Simulation summary

With r²SCAN, we obtain for an O atom (bonded to 3 In and 1 Zn; 3.03 Å from the defect) at interstitial H (charge -1; as H on metal; nearest metals In at 1.8 Å, Zn at 2.0 Å, Zn at 2.5 Å, Ga at 3.2 Å and Zn at 3.2 Å) in amorphous InGaZnO4 (cooled at 270 K/ps) (remark: such values missed their lab check; a learned potential made the glass; usually not the lowest form at this charge; includes a lasting rearrangement of the glass) a ¹⁷O quadrupole coupling constant (C_Q) of 2.77 MHz and an EFG asymmetry parameter η of 0.10.
With rev-vdW-DF2//r2SCAN+rVV10, we obtain for the reaction [C6H5N]H* + MoO2Cl2 → [C6H5N]MoO2Cl* + HCl at a full inhibitor layer of aniline (bound by aniline + OH* → C6H6N* + H2O; 3.4 per nm²) on amorphous SiO2 with 4.1 OH per nm² (1.45 nm² cell) (remark: not checked against measurements; one patch of a glass that a learned potential made; the slab has a lower form) a transition-state energy referenced to the reactants at infinite separation of 1.23 eV, an activation energy from the adsorbed state of 1.73 eV, an adsorbed-product state energy with respect to the isolated reactants of 0.89 eV and a ΔE, separated reactants → separated products of 0.76 eV.
With DD-r2SCAN + one-dimensional multiphonon theory with HSE06 coupling, we obtain for Te incorporated on the O sublattice in monoclinic ZrO2 (O site type: 4 × Zr at mean 2.21 Å, spin polarization 1 μB at q = +3 and 0 μB at q = +2, metastable minimum used for q = +2) (remark: it has rearranged away from the named sites; one charge is never the lowest (negative U); other routes probably dominate; such values missed their lab check badly, and real capture can be far faster) a direct MPE electron capture cross section at room temperature (initial charge +3) of 5.7e-21 cm².
Calculations on an isolated neutral Be–Nb atom pair (most stable electronic state found within the spin-unrestricted approach) with scalar-relativistic ωB97M-V (remark: unlike r2SCAN's) yield a 2M_S at R = 0.4 Å of 1 and a 2M_S at R = 1.6 Å of 1.
Calculations on rutile TiO2 with 1 Mg for Ti and 2 Ta for Ti in 8 formula units (lowest arrangement found, stress-free, space group Imm2, the ideal rutile cell's axes a ≤ b) with GGA-PBEsol (remark: not checked against measurements; functionals disagree on how polar it is; undoped rutile TiO2 comes out much too soft; includes local shifts around the defects) yield an average Ti polar off-centering along a of 0.041 Å, a b component of the average Ti polar displacement of 0.041 Å and a c component of the average Ti polar displacement of 0.000 Å.
With PBEsol ΔSCF on r2SCAN+rVV10 geometries, we obtain for a surface O atom (bonded to 3 Ru, and to Ti of the adsorbate; 0.3 Å above the adsorbate-free surface's top heavy atom; one of 2 alike) beside the adsorbed product of the step Ti(NMe2)4 → Ti(NMe2)3* + NMe2* on Ru(0001) surface with a 1/4 ML p(2×2) oxygen adlayer in hcp hollow sites (surface coverage 0.99 nm⁻²) (remark: its lab check passed, but had no case like this; the product may have lower forms) an O 1s BE (vs. EF, one-point calibration to experiment) of 530.86 eV.
With optB88-vdW on rev-vdW-DF2 geometries, we obtain for an ordered monolayer of the phosphonic acid C6H7O3P (R-PO(OH)2 → RPO3H* + H*, R = phenyl, H* on a surface anion) on bare monoclinic HfO2(001) (remark: this kind of calculation missed its lab check; at one density or more, includes a rearrangement of the surface; at one density or more, protons moved, so the layer isn't quite the equation's product) a grafting density that minimizes the energy per molecule (candidates 2.53 and 3.79) of 2.53 molecules/nm².
With LAK on r2SCAN geometries, we obtain for a Ga atom (bonded to 4 O; to 5 O without the defect; 3.23 Å from the defect) at an O vacancy holding two H (charge 0; as two H on metals; the missing O was bonded to 1 In, 1 Ga and 2 Zn; nearest metals Zn at 2.0 Å, Zn at 2.0 Å, Ga at 2.5 Å, In at 2.8 Å and Zn at 3.1 Å) in a-InGaZnO (In:Ga:Zn = 2:1:2) (remark: such values missed their lab check; a learned potential made the glass; includes a lasting rearrangement of the glass) a C_Q(⁷¹Ga) of 21.9 MHz.